Relaxed structures from a DFT study of SiCl4 adsorbed on Co/Si-terminated CoSi(100) precovered with 0.6 iPr-dad per nm²

They can include metastable forms and reference structures, such as a clean host or a free molecule. Learned potentials proposed many of the starting structures, and made any amorphous part.

A slab (C8Cl4Co64H16N2Si65), relaxed in rev-vdW-DF2 with the first 64 atoms held:
159
Lattice="12.4992 0 0 0 12.4992 0 0 0 27.5" pbc="T T F"
Co 0 2.219 6
Co 6.25 2.219 6
Co 3.125 5.344 6
Co 9.374 5.344 6
Co 0 8.469 6
Co 6.25 8.469 6
Co 3.125 11.594 6
Co 9.374 11.594 6
Si 0.983 0 6.055
Si 7.232 0 6.055
Si 4.107 3.125 6.055
Si 10.357 3.125 6.055
Si 0.983 6.25 6.055
Si 7.232 6.25 6.055
Si 4.107 9.374 6.055
Si 10.357 9.374 6.055
Si 4.687 0.58 6.874
Si 10.937 0.58 6.874
Co 2.468 1.562 6.929
Co 8.718 1.562 6.929
Si 1.562 3.704 6.874
Si 7.812 3.704 6.874
Co 5.593 4.687 6.929
Co 11.842 4.687 6.929
Si 4.687 6.829 6.874
Si 10.937 6.829 6.874
Co 2.468 7.812 6.929
Co 8.718 7.812 6.929
Si 1.562 9.954 6.874
Si 7.812 9.954 6.874
Co 5.593 10.937 6.929
Co 11.842 10.937 6.929
Co 4.687 2.468 8.21
Co 10.937 2.468 8.21
Co 1.562 5.593 8.21
Co 7.812 5.593 8.21
Co 4.687 8.718 8.21
Co 10.937 8.718 8.21
Co 1.562 11.842 8.21
Co 7.812 11.842 8.21
Si 0.58 1.562 8.264
Si 6.829 1.562 8.264
Si 3.704 4.687 8.264
Si 9.954 4.687 8.264
Si 0.58 7.812 8.264
Si 6.829 7.812 8.264
Si 3.704 10.937 8.264
Si 9.954 10.937 8.264
Co 5.344 0 9.138
Co 11.594 0 9.138
Si 3.125 0.983 9.084
Si 9.374 0.983 9.084
Co 2.219 3.125 9.138
Co 8.469 3.125 9.138
Si 0 4.107 9.084
Si 6.25 4.107 9.084
Co 5.344 6.25 9.138
Co 11.594 6.25 9.138
Si 3.125 7.232 9.084
Si 9.374 7.232 9.084
Co 2.219 9.374 9.138
Co 8.469 9.374 9.138
Si 0 10.357 9.084
Si 6.25 10.357 9.084
Co 0.02 2.21 10.418
Co 6.257 2.214 10.424
Co 3.136 5.349 10.429
Co 9.388 5.34 10.428
Co 0.014 8.481 10.435
Co 6.267 8.463 10.425
Co 3.139 11.58 10.422
Co 9.395 11.593 10.423
Si 4.104 3.127 10.49
Si 10.357 3.13 10.473
Si 7.237 6.243 10.493
Si 0.982 6.253 10.496
Si 4.113 9.374 10.488
Si 10.361 9.379 10.498
Si 0.989 12.494 10.483
Si 7.24 12.49 10.481
Si 4.683 0.565 11.294
Si 10.958 0.575 11.294
Co 2.484 1.53 11.303
Co 8.725 1.543 11.338
Si 1.566 3.695 11.299
Si 7.825 3.691 11.319
Co 5.609 4.657 11.313
Co 11.853 4.666 11.305
Si 4.709 6.817 11.293
Si 10.942 6.821 11.307
Co 2.475 7.802 11.334
Co 8.737 7.784 11.316
Si 1.578 9.943 11.328
Si 7.823 9.94 11.303
Co 5.619 10.912 11.306
Co 11.837 10.963 11.358
Co 4.715 2.489 12.609
Co 10.937 2.461 12.555
Co 1.598 5.602 12.615
Co 7.854 5.597 12.613
Co 4.742 8.733 12.599
Co 10.976 8.738 12.624
Co 1.604 11.853 12.6
Co 7.872 11.86 12.601
Si 6.817 1.561 12.73
Si 0.58 1.539 12.795
Si 9.969 4.645 12.836
Si 0.597 7.782 12.841
Si 6.864 7.793 12.845
Si 3.73 10.906 12.831
Si 3.728 4.654 12.86
Si 9.995 10.912 12.854
Co 2.187 3.056 13.406
Co 5.346 6.197 13.404
Co 11.569 6.186 13.42
Si 3.241 7.152 13.426
Co 8.459 9.325 13.417
Co 5.334 12.45 13.402
Si 3.214 0.928 13.462
Si 9.447 0.869 13.479
Co 8.435 3.068 13.539
Si 0.068 4.042 13.457
Si 6.328 4.075 13.491
Si 9.461 7.187 13.473
Co 2.22 9.281 13.505
Si 0.067 10.322 13.464
Si 6.342 10.325 13.467
Co 11.584 12.478 13.628
N 8.871 1.62 15.039
H 6.987 0.726 15.151
N 11.819 0.688 15.372
H 1.052 12.052 15.489
C 9.895 2.209 15.803
C 7.752 1.059 15.88
Cl 2.557 9.531 15.88
C 11.183 1.73 15.957
H 8.649 11.575 15.953
H 1.631 1.964 16.09
C 0.44 0.132 16.194
H 6.863 3.015 16.229
H 9.598 3.044 16.442
Cl 12.27 7.763 16.498
C 8.246 12.333 16.643
H 11.745 2.272 16.726
C 1.362 1.185 16.822
C 7.118 2.103 16.79
Cl 2.746 6.296 16.764
H 11.768 10.888 16.769
Si 1.712 8.023 17.037
H 2.291 0.687 17.14
H 6.188 1.691 17.209
C 12.363 11.683 17.245
H 7.41 11.879 17.197
H 9.033 0.108 17.363
H 7.774 2.373 17.631
H 0.928 1.666 17.712
H 0.671 11.22 17.831
H 11.709 12.233 17.941
Cl 1.849 8.615 18.984

A slab (C8Cl4Co64H16N2Si65), relaxed in rev-vdW-DF2 with the first 64 atoms held:
159
Lattice="12.4992 0 0 0 12.4992 0 0 0 27.5" pbc="T T F"
Co 0 2.219 6
Co 6.25 2.219 6
Co 3.125 5.344 6
Co 9.374 5.344 6
Co 0 8.469 6
Co 6.25 8.469 6
Co 3.125 11.594 6
Co 9.374 11.594 6
Si 0.983 0 6.055
Si 7.232 0 6.055
Si 4.107 3.125 6.055
Si 10.357 3.125 6.055
Si 0.983 6.25 6.055
Si 7.232 6.25 6.055
Si 4.107 9.374 6.055
Si 10.357 9.374 6.055
Si 4.687 0.58 6.874
Si 10.937 0.58 6.874
Co 2.468 1.562 6.929
Co 8.718 1.562 6.929
Si 1.562 3.704 6.874
Si 7.812 3.704 6.874
Co 5.593 4.687 6.929
Co 11.842 4.687 6.929
Si 4.687 6.829 6.874
Si 10.937 6.829 6.874
Co 2.468 7.812 6.929
Co 8.718 7.812 6.929
Si 1.562 9.954 6.874
Si 7.812 9.954 6.874
Co 5.593 10.937 6.929
Co 11.842 10.937 6.929
Co 4.687 2.468 8.21
Co 10.937 2.468 8.21
Co 1.562 5.593 8.21
Co 7.812 5.593 8.21
Co 4.687 8.718 8.21
Co 10.937 8.718 8.21
Co 1.562 11.842 8.21
Co 7.812 11.842 8.21
Si 0.58 1.562 8.264
Si 6.829 1.562 8.264
Si 3.704 4.687 8.264
Si 9.954 4.687 8.264
Si 0.58 7.812 8.264
Si 6.829 7.812 8.264
Si 3.704 10.937 8.264
Si 9.954 10.937 8.264
Co 5.344 0 9.138
Co 11.594 0 9.138
Si 3.125 0.983 9.084
Si 9.374 0.983 9.084
Co 2.219 3.125 9.138
Co 8.469 3.125 9.138
Si 0 4.107 9.084
Si 6.25 4.107 9.084
Co 5.344 6.25 9.138
Co 11.594 6.25 9.138
Si 3.125 7.232 9.084
Si 9.374 7.232 9.084
Co 2.219 9.374 9.138
Co 8.469 9.374 9.138
Si 0 10.357 9.084
Si 6.25 10.357 9.084
Co 0.009 2.209 10.418
Co 6.25 2.213 10.444
Co 3.127 5.345 10.415
Co 9.388 5.343 10.416
Co 6.261 8.449 10.425
Co 0.013 8.476 10.428
Co 3.148 11.607 10.441
Co 9.384 11.585 10.424
Si 0.997 0.005 10.492
Si 4.11 3.107 10.518
Si 10.359 3.125 10.486
Si 7.232 6.241 10.489
Si 0.977 6.269 10.478
Si 4.111 9.37 10.485
Si 10.354 9.376 10.49
Si 7.231 12.489 10.498
Si 4.716 0.581 11.313
Si 10.937 0.566 11.294
Co 8.739 1.523 11.301
Si 1.548 3.709 11.292
Si 7.844 3.69 11.277
Co 11.849 4.675 11.295
Si 4.707 6.807 11.31
Si 10.936 6.827 11.3
Co 2.473 7.815 11.329
Co 8.73 7.783 11.313
Si 7.813 9.932 11.301
Si 1.58 9.953 11.327
Co 5.614 10.896 11.299
Co 11.859 10.919 11.302
Co 2.503 1.563 11.384
Co 5.619 4.637 11.368
Co 10.984 2.495 12.598
Co 1.565 5.638 12.586
Co 7.86 5.609 12.601
Co 4.726 8.717 12.604
Co 10.976 8.747 12.607
Co 7.862 11.842 12.615
Co 1.606 11.866 12.618
Si 3.648 4.715 12.671
Si 0.578 1.555 12.751
Co 4.719 2.494 12.77
Si 9.995 4.689 12.849
Si 6.827 7.747 12.835
Si 0.598 7.811 12.841
Si 3.742 10.89 12.845
Si 6.893 1.535 12.851
Si 9.982 10.915 12.858
Co 8.522 3.062 13.374
Co 11.575 6.225 13.417
Co 8.444 9.304 13.407
Si 0.062 10.341 13.445
Co 5.359 12.427 13.391
Co 11.586 12.458 13.407
Si 3.232 0.825 13.523
Si 9.481 0.931 13.469
Co 2.175 3.126 13.484
Si 6.481 4.04 13.501
Si 0.06 4.111 13.464
Co 5.248 6.151 13.491
Si 3.191 7.177 13.454
Si 9.464 7.195 13.472
Co 2.213 9.302 13.515
Si 6.334 10.294 13.465
C 4.682 3.042 14.78
N 5.437 4.29 14.94
N 2.588 1.83 14.975
C 3.251 3.044 15.17
H 5.215 2.215 15.292
H 1.133 0.463 15.523
H 0.069 2.692 15.86
H 7.293 6.196 15.853
H 5.601 6.769 15.915
Cl 2.551 9.629 15.866
C 1.704 1.262 16.033
H 2.913 3.661 16.012
H 7.821 3.746 16.282
C 5.844 4.645 16.329
C 6.334 6.086 16.382
C 0.714 2.251 16.633
Cl 12.075 8.252 16.569
H 3.329 12.44 16.645
Cl 2.349 6.432 16.842
H 6.558 2.639 16.88
C 6.899 3.684 16.885
H 4.927 4.564 16.944
C 2.605 0.634 17.098
Si 1.536 8.286 17.077
H 1.215 3.063 17.182
H 0.069 1.717 17.346
H 6.479 6.402 17.427
H 3.166 1.414 17.639
H 2.001 0.075 17.828
H 7.147 3.953 17.923
Cl 1.777 8.91 19.005

A slab (C8Cl4Co64H16N2Si65), relaxed in rev-vdW-DF2 with the first 64 atoms held:
159
Lattice="12.4992 0 0 0 12.4992 0 0 0 27.5" pbc="T T F"
Co 0 2.219 6
Co 6.25 2.219 6
Co 3.125 5.344 6
Co 9.374 5.344 6
Co 0 8.469 6
Co 6.25 8.469 6
Co 3.125 11.594 6
Co 9.374 11.594 6
Si 0.983 0 6.055
Si 7.232 0 6.055
Si 4.107 3.125 6.055
Si 10.357 3.125 6.055
Si 0.983 6.25 6.055
Si 7.232 6.25 6.055
Si 4.107 9.374 6.055
Si 10.357 9.374 6.055
Si 4.687 0.58 6.874
Si 10.937 0.58 6.874
Co 2.468 1.562 6.929
Co 8.718 1.562 6.929
Si 1.562 3.704 6.874
Si 7.812 3.704 6.874
Co 5.593 4.687 6.929
Co 11.842 4.687 6.929
Si 4.687 6.829 6.874
Si 10.937 6.829 6.874
Co 2.468 7.812 6.929
Co 8.718 7.812 6.929
Si 1.562 9.954 6.874
Si 7.812 9.954 6.874
Co 5.593 10.937 6.929
Co 11.842 10.937 6.929
Co 4.687 2.468 8.21
Co 10.937 2.468 8.21
Co 1.562 5.593 8.21
Co 7.812 5.593 8.21
Co 4.687 8.718 8.21
Co 10.937 8.718 8.21
Co 1.562 11.842 8.21
Co 7.812 11.842 8.21
Si 0.58 1.562 8.264
Si 6.829 1.562 8.264
Si 3.704 4.687 8.264
Si 9.954 4.687 8.264
Si 0.58 7.812 8.264
Si 6.829 7.812 8.264
Si 3.704 10.937 8.264
Si 9.954 10.937 8.264
Co 5.344 0 9.138
Co 11.594 0 9.138
Si 3.125 0.983 9.084
Si 9.374 0.983 9.084
Co 2.219 3.125 9.138
Co 8.469 3.125 9.138
Si 0 4.107 9.084
Si 6.25 4.107 9.084
Co 5.344 6.25 9.138
Co 11.594 6.25 9.138
Si 3.125 7.232 9.084
Si 9.374 7.232 9.084
Co 2.219 9.374 9.138
Co 8.469 9.374 9.138
Si 0 10.357 9.084
Si 6.25 10.357 9.084
Co 0.012 2.224 10.428
Co 6.263 2.215 10.427
Co 3.142 5.338 10.425
Co 9.388 5.357 10.435
Co 0.014 8.456 10.422
Co 6.27 8.468 10.423
Co 3.132 11.588 10.424
Co 9.394 11.585 10.418
Si 0.979 0.002 10.49
Si 7.232 0.005 10.473
Si 4.112 3.118 10.493
Si 10.356 3.128 10.496
Si 0.988 6.249 10.488
Si 7.237 6.255 10.498
Si 4.115 9.366 10.481
Si 10.363 9.369 10.483
Si 4.7 0.566 11.319
Si 10.941 0.571 11.298
Co 2.484 1.533 11.313
Co 8.728 1.541 11.305
Si 1.584 3.692 11.293
Si 7.818 3.697 11.307
Co 5.612 4.659 11.316
Co 11.85 4.678 11.334
Si 4.699 6.815 11.303
Si 10.953 6.818 11.328
Co 2.495 7.787 11.306
Si 1.558 9.939 11.294
Si 7.833 9.95 11.294
Co 5.601 10.918 11.339
Co 11.858 10.905 11.303
Co 8.712 7.839 11.358
Co 4.729 2.472 12.613
Co 10.973 2.477 12.615
Co 1.617 5.608 12.599
Co 7.851 5.614 12.624
Co 4.747 8.735 12.601
Co 10.979 8.728 12.6
Co 7.812 11.835 12.555
Co 1.591 11.864 12.609
Si 3.692 10.936 12.73
Si 6.843 1.52 12.835
Si 3.739 4.668 12.845
Si 9.971 4.657 12.841
Si 0.605 7.781 12.831
Si 9.954 10.914 12.795
Si 0.604 1.53 12.86
Si 6.87 7.788 12.855
Co 2.221 3.072 13.404
Co 8.444 3.061 13.419
Si 0.117 4.028 13.427
Co 5.334 6.201 13.417
Co 2.209 9.325 13.401
Co 11.562 12.431 13.405
Si 9.443 0.917 13.457
Si 3.203 0.95 13.492
Si 6.336 4.062 13.473
Co 11.594 6.157 13.505
Si 3.217 7.2 13.467
Si 9.441 7.197 13.464
Si 6.323 10.244 13.479
Si 0.089 10.303 13.462
Co 5.309 12.443 13.539
Co 8.46 9.354 13.629
N 5.746 10.994 15.039
H 3.863 10.097 15.15
N 8.696 10.065 15.372
H 10.431 8.932 15.488
C 6.77 11.584 15.803
Cl 11.93 6.404 15.879
C 4.628 10.431 15.88
H 5.529 8.45 15.952
C 8.059 11.107 15.956
H 11.007 11.347 16.078
C 9.82 9.514 16.192
H 3.735 12.385 16.23
H 6.471 12.418 16.443
Cl 9.124 4.663 16.498
C 5.124 9.206 16.642
H 8.621 11.65 16.724
Cl 12.08 3.162 16.755
H 8.649 7.776 16.778
C 10.742 10.57 16.814
C 3.992 11.473 16.791
Si 11.069 4.901 17.033
H 11.672 10.076 17.131
H 4.288 8.75 17.195
H 3.063 11.06 17.21
C 9.247 8.57 17.25
H 5.909 9.482 17.363
H 4.647 11.744 17.632
H 10.309 11.054 17.703
H 10.056 8.107 17.835
H 8.597 9.123 17.947
Cl 11.216 5.487 18.982

A slab (C8Cl4Co64H16N2Si65), relaxed in rev-vdW-DF2 with the first 64 atoms held:
159
Lattice="12.4992 0 0 0 12.4992 0 0 0 27.5" pbc="T T F"
Co 0 2.219 6
Co 6.25 2.219 6
Co 3.125 5.344 6
Co 9.374 5.344 6
Co 0 8.469 6
Co 6.25 8.469 6
Co 3.125 11.594 6
Co 9.374 11.594 6
Si 0.983 0 6.055
Si 7.232 0 6.055
Si 4.107 3.125 6.055
Si 10.357 3.125 6.055
Si 0.983 6.25 6.055
Si 7.232 6.25 6.055
Si 4.107 9.374 6.055
Si 10.357 9.374 6.055
Si 4.687 0.58 6.874
Si 10.937 0.58 6.874
Co 2.468 1.562 6.929
Co 8.718 1.562 6.929
Si 1.562 3.704 6.874
Si 7.812 3.704 6.874
Co 5.593 4.687 6.929
Co 11.842 4.687 6.929
Si 4.687 6.829 6.874
Si 10.937 6.829 6.874
Co 2.468 7.812 6.929
Co 8.718 7.812 6.929
Si 1.562 9.954 6.874
Si 7.812 9.954 6.874
Co 5.593 10.937 6.929
Co 11.842 10.937 6.929
Co 4.687 2.468 8.21
Co 10.937 2.468 8.21
Co 1.562 5.593 8.21
Co 7.812 5.593 8.21
Co 4.687 8.718 8.21
Co 10.937 8.718 8.21
Co 1.562 11.842 8.21
Co 7.812 11.842 8.21
Si 0.58 1.562 8.264
Si 6.829 1.562 8.264
Si 3.704 4.687 8.264
Si 9.954 4.687 8.264
Si 0.58 7.812 8.264
Si 6.829 7.812 8.264
Si 3.704 10.937 8.264
Si 9.954 10.937 8.264
Co 5.344 0 9.138
Co 11.594 0 9.138
Si 3.125 0.983 9.084
Si 9.374 0.983 9.084
Co 2.219 3.125 9.138
Co 8.469 3.125 9.138
Si 0 4.107 9.084
Si 6.25 4.107 9.084
Co 5.344 6.25 9.138
Co 11.594 6.25 9.138
Si 3.125 7.232 9.084
Si 9.374 7.232 9.084
Co 2.219 9.374 9.138
Co 8.469 9.374 9.138
Si 0 10.357 9.084
Si 6.25 10.357 9.084
Co 0.003 2.217 10.444
Co 6.256 2.206 10.418
Co 9.377 5.338 10.414
Co 3.139 5.351 10.419
Co 0.01 8.451 10.434
Co 6.264 8.473 10.422
Co 3.135 11.58 10.427
Co 9.397 11.609 10.439
Si 7.245 0.003 10.493
Si 4.108 3.124 10.485
Si 10.361 3.111 10.518
Si 0.98 6.247 10.494
Si 7.229 6.264 10.476
Si 4.109 9.376 10.487
Si 10.357 9.366 10.49
Si 0.983 12.49 10.492
Si 4.688 0.562 11.292
Si 10.965 0.587 11.31
Co 2.488 1.526 11.297
Si 1.595 3.696 11.278
Si 7.798 3.708 11.29
Co 5.6 4.668 11.293
Si 4.699 6.827 11.293
Si 10.943 6.811 11.32
Co 2.473 7.8 11.337
Co 8.733 7.794 11.308
Si 1.571 9.932 11.321
Si 7.825 9.95 11.304
Co 5.616 10.914 11.307
Co 11.857 10.902 11.291
Co 8.753 1.561 11.379
Co 11.868 4.646 11.373
Co 4.731 2.488 12.601
Co 1.609 5.61 12.608
Co 7.816 5.637 12.586
Co 4.734 8.742 12.6
Co 10.969 8.723 12.621
Co 1.606 11.844 12.609
Co 7.861 11.869 12.622
Si 6.822 1.549 12.742
Si 9.896 4.728 12.673
Co 10.966 2.5 12.767
Si 3.752 4.68 12.849
Si 0.567 7.742 12.832
Si 3.723 10.897 12.827
Si 0.645 1.542 12.851
Si 6.86 7.812 12.852
Si 9.998 10.91 12.867
Co 2.271 3.064 13.375
Co 5.34 6.216 13.405
Si 3.238 7.163 13.443
Co 8.459 9.338 13.422
Si 0.058 10.31 13.43
Co 5.328 12.443 13.402
Co 11.613 12.442 13.392
Si 9.48 0.833 13.518
Si 3.22 0.925 13.456
Co 8.428 3.121 13.474
Si 0.228 4.04 13.501
Si 6.312 4.099 13.462
Co 11.479 6.158 13.514
Si 9.417 7.213 13.497
Co 2.2 9.274 13.502
Si 6.345 10.32 13.459
C 10.924 3.045 14.778
N 11.681 4.294 14.939
N 8.831 1.83 14.975
C 9.493 3.043 15.172
H 11.459 2.217 15.283
H 7.12 0.725 15.375
H 1.149 6.086 15.829
H 12 6.78 15.869
Cl 2.151 9.433 15.947
C 7.867 1.282 15.973
H 9.149 3.676 15.998
H 6.701 3.118 16.136
H 1.496 3.608 16.318
C 12.091 4.651 16.326
H 9.069 11.984 16.251
C 0.182 6.056 16.354
Cl 5.266 8.352 16.648
C 7.141 2.345 16.785
Cl 4.56 11.611 16.776
C 8.614 0.283 16.857
C 0.574 3.638 16.922
H 11.161 4.65 16.927
H 0.157 2.621 16.961
Si 3.848 9.729 17.104
H 6.323 1.868 17.343
H 9.41 0.787 17.428
H 0.341 6.383 17.393
H 7.805 2.83 17.518
H 7.916 12.317 17.57
H 0.841 3.931 17.948
Cl 3.281 9.542 19.056

A slab (C8Cl4Co64H16N2Si65), relaxed in rev-vdW-DF2 with the first 64 atoms held:
159
Lattice="12.4992 0 0 0 12.4992 0 0 0 27.5" pbc="T T F"
Co 0 2.219 6
Co 6.25 2.219 6
Co 3.125 5.344 6
Co 9.374 5.344 6
Co 0 8.469 6
Co 6.25 8.469 6
Co 3.125 11.594 6
Co 9.374 11.594 6
Si 0.983 0 6.055
Si 7.232 0 6.055
Si 4.107 3.125 6.055
Si 10.357 3.125 6.055
Si 0.983 6.25 6.055
Si 7.232 6.25 6.055
Si 4.107 9.374 6.055
Si 10.357 9.374 6.055
Si 4.687 0.58 6.874
Si 10.937 0.58 6.874
Co 2.468 1.562 6.929
Co 8.718 1.562 6.929
Si 1.562 3.704 6.874
Si 7.812 3.704 6.874
Co 5.593 4.687 6.929
Co 11.842 4.687 6.929
Si 4.687 6.829 6.874
Si 10.937 6.829 6.874
Co 2.468 7.812 6.929
Co 8.718 7.812 6.929
Si 1.562 9.954 6.874
Si 7.812 9.954 6.874
Co 5.593 10.937 6.929
Co 11.842 10.937 6.929
Co 4.687 2.468 8.21
Co 10.937 2.468 8.21
Co 1.562 5.593 8.21
Co 7.812 5.593 8.21
Co 4.687 8.718 8.21
Co 10.937 8.718 8.21
Co 1.562 11.842 8.21
Co 7.812 11.842 8.21
Si 0.58 1.562 8.264
Si 6.829 1.562 8.264
Si 3.704 4.687 8.264
Si 9.954 4.687 8.264
Si 0.58 7.812 8.264
Si 6.829 7.812 8.264
Si 3.704 10.937 8.264
Si 9.954 10.937 8.264
Co 5.344 0 9.138
Co 11.594 0 9.138
Si 3.125 0.983 9.084
Si 9.374 0.983 9.084
Co 2.219 3.125 9.138
Co 8.469 3.125 9.138
Si 0 4.107 9.084
Si 6.25 4.107 9.084
Co 5.344 6.25 9.138
Co 11.594 6.25 9.138
Si 3.125 7.232 9.084
Si 9.374 7.232 9.084
Co 2.219 9.374 9.138
Co 8.469 9.374 9.138
Si 0 10.357 9.084
Si 6.25 10.357 9.084
Co 0.014 2.218 10.416
Co 6.252 2.221 10.415
Co 9.385 5.324 10.425
Co 3.138 5.351 10.428
Co 0.009 8.461 10.424
Co 6.272 8.482 10.441
Co 3.134 11.583 10.418
Co 9.375 11.588 10.443
Si 0.985 0.001 10.486
Si 4.103 3.144 10.478
Si 10.357 3.116 10.489
Si 7.236 6.245 10.485
Si 0.98 6.251 10.49
Si 4.121 9.38 10.492
Si 10.356 9.364 10.498
Si 7.235 12.481 10.518
Si 4.673 0.585 11.292
Si 10.969 0.565 11.277
Co 2.475 1.55 11.296
Si 1.562 3.703 11.3
Si 7.832 3.683 11.31
Co 5.598 4.69 11.329
Co 11.855 4.658 11.313
Si 4.705 6.828 11.327
Si 10.938 6.807 11.301
Co 2.484 7.795 11.302
Co 8.739 7.771 11.299
Si 1.562 9.941 11.294
Si 7.841 9.956 11.313
Co 11.864 10.898 11.301
Co 8.744 1.511 11.369
Co 5.627 10.937 11.384
Co 4.69 2.513 12.586
Co 10.985 2.483 12.601
Co 1.601 5.622 12.607
Co 7.851 5.593 12.604
Co 4.73 8.741 12.618
Co 10.987 8.718 12.615
Co 1.61 11.869 12.598
Si 6.774 1.591 12.671
Si 0.621 1.564 12.849
Si 9.953 4.622 12.835
Si 3.723 4.686 12.841
Si 6.867 7.765 12.845
Si 3.703 10.929 12.751
Co 7.843 11.867 12.769
Si 0.608 7.791 12.858
Si 10.017 10.909 12.851
Co 2.201 3.1 13.417
Co 11.569 6.18 13.407
Si 3.187 7.216 13.445
Co 2.211 9.333 13.407
Co 8.484 9.302 13.391
Co 11.647 12.436 13.374
Co 5.3 0.001 13.483
Si 9.606 0.914 13.502
Si 3.185 0.986 13.464
Co 8.374 3.026 13.489
Si 0.09 4.071 13.471
Si 6.317 4.052 13.454
Co 5.338 6.176 13.515
Si 9.459 7.169 13.465
Si 6.356 10.198 13.523
Si 0.106 10.305 13.469
C 7.806 12.414 14.78
N 8.563 1.16 14.942
N 5.711 11.204 14.975
C 6.375 12.417 15.17
H 8.337 11.584 15.289
H 4.25 9.842 15.52
H 10.468 3.018 15.851
H 8.793 3.642 15.895
Cl 5.675 6.503 15.866
H 3.197 12.077 15.861
H 6.038 0.535 16.012
C 4.824 10.637 16.031
H 10.916 0.55 16.299
C 8.97 1.515 16.331
C 9.502 2.942 16.374
Cl 2.718 5.08 16.563
H 6.444 9.308 16.641
C 3.839 11.629 16.633
C 9.993 0.529 16.904
H 8.046 1.467 16.939
Cl 5.521 3.307 16.852
H 9.617 11.995 16.918
Si 4.677 5.148 17.078
C 5.723 10.003 17.095
H 4.344 12.436 17.187
H 3.19 11.095 17.343
H 9.648 3.263 17.417
H 6.286 10.78 17.638
H 5.115 9.445 17.823
H 10.249 0.809 17.937
Cl 4.902 5.782 19.005
